Simulation summary

PBEsol with spin–orbit coupling + Landauer transport run on bcc W(110) / 3 atomic planes of N-terminated rock-salt TiN(111) / fcc Cu(111) junction, bottom/middle/top, surface cell ratio 10:9:12, ε_max = 2.2%, in-plane rotation of close-packed rows between adjacent crystals 0° (lower interface), 29° (upper interface) (remark: the same calculation in r2SCAN missed its lab check on sharp joins of pure metals; an idealized interface) finished: RA = 6.27 fΩ m², electron reflection coefficient R (mean), bottom W side incidence = 82.7 %, electron reflection coefficient R (mean), top Cu side incidence = 87.8 %, area-normalized Landauer conductance = 0.1360 ×10¹⁵ S/m²
PBEsol + Boltzmann transport with electron-phonon scattering run on delta-AuSn (remark: the same calculation in r2SCAN missed its lab check on Hall coefficients for a constant mean free path) finished: ordinary low-field Hall coefficient RH for B ∥ a at 295 K (negative for electrons) = -1.50 ×10⁻¹⁰ m³/C, normal Hall coefficient at 295 K in a weak magnetic field parallel to c (negative for n-type conduction) = -1.65 ×10⁻¹⁰ m³/C, 295 K ordinary Hall coeff. (low field, avg. over directions, − for electrons, + for holes) = -1.55 ×10⁻¹⁰ m³/C, Hall mobility μH limited by electron-phonon scattering (T = 295 K, from orientationally averaged quantities) = 15 cm²/(V s)
DLPNO-CCSD(T)/CBS//B3LYP-D4 plus ωB97M-V/SMD solvation run on aqueous reaction [BF₂(OH)-OH]⁻ + HF (B-O bond cleavage), explicit solvation by 3 extra waters, 1 molar etchant, dissociative channel (remark: this method missed its lab check) finished: free energy of the pre-reaction complex with respect to the isolated reactants at 25 °C = 11.1 kJ mol⁻¹, ΔG of INT relative to isolated reactants at 25 °C (bond broken, vacated site empty) = 54.3 kJ mol⁻¹, Gibbs free energy of the product complex relative to the separated reactants at 25 °C = -13.6 kJ mol⁻¹
PBE0-D3(BJ) run on the gas-phase reaction In(CF3)Cl2 → In(CF3)Cl + Cl (remark: not checked against measurements) finished: DH_298 (bond dissociation enthalpy) = 359.2 kJ mol⁻¹, molar reaction entropy Δ_rS_m at 298 K and 1 bar = 129 J/(mol K)
transition-state theory on optB88-vdW//r²SCAN+rVV10 run on a-SiO₂ slab with 4.1 surface OH per nm², reaction O-[C3H9Si]* + WCl5 → O-WCl4* + [C3H9Si]Cl at a full inhibitor layer of (dimethylamino)trimethylsilane (bound by SiMe3(NMe2) + H* → SiC3H9* + C2H7N; 2.8 per nm²), A = 1.45 nm², P = 10 Pa (remark: not checked against measurements; one patch of a glass that a learned potential made; the slab has a lower form; with estimated vibrations) finished: log10 of the site-normalized net reaction rate in s⁻¹ at 250 °C, with competing channels neglected = -12.2, log10 of the site-normalized net reaction rate in s⁻¹ at 400 °C, with competing channels neglected = -9.6, log10 of the site-normalized net reaction rate in s⁻¹ at 550 °C, with competing channels neglected = -7.8
r2SCAN run on Cu_Ru substitutional defect at the coincidence-site interface of RuAl(110) and TiN(111) with N termination of TiN, solute coverage 1 atom per 1.64 nm², 13:21 coincidence cell, 11.3° rotation, TiN strained 1.7% and -1.2% (remark: not checked against measurements; an idealized interface, with no sites tried inside the TiN; the host has moments that may be an artifact) finished: EFS^seg, bulk RuAl substitutional site to RuAl fracture surface (negative if bound) = -0.49 eV
LAK on r²SCAN geometries run on InGaZnO₄ quenched into the amorphous state at 270 K ps⁻¹, O atom (neighbours Zn at 2.00 Å (which has 5 O), Zn at 2.03 Å (4 O), In at 2.07 Å (4 O), In at 2.30 Å (4 O); 3.05 Å from the defect) at an O vacancy holding one H (charge 0; as H on metal; the missing O was bonded to 2 In and 1 Ga; nearest metals Ga at 1.7 Å, In at 2.3 Å, In at 3.3 Å, Ga at 3.5 Å and Zn at 3.7 Å) (remark: a learned potential made the glass; this form is never the stable one in HSE06) finished: s-channel spin population in the atom's projector augmented-wave sphere = 0.006 electrons, p component of the local spin magnetization in the PAW sphere = 0.067 electrons
harmonic transition-state theory on r²SCAN+rVV10//rev-vdW-DF2 run on reaction Ru(Me-amd)2(CO)* → Ru(Me-amd)2* + CO* on Al-terminated RuAl(100), Me-amd: N,N'-dimethylacetamidinate (remark: the same calculation in rev-vdW-DF2 missed its lab check on barriers) finished: log10 kf(200 °C) in s⁻¹ = -7.9, log10 kf(300 °C) in s⁻¹ = -4.1, log10 kf(400 °C) in s⁻¹ = -1.5, log₁₀(k_−1/s⁻¹), reverse step, per site with θ = 1 for each reacting adsorbate, T = 300 °C = 9.2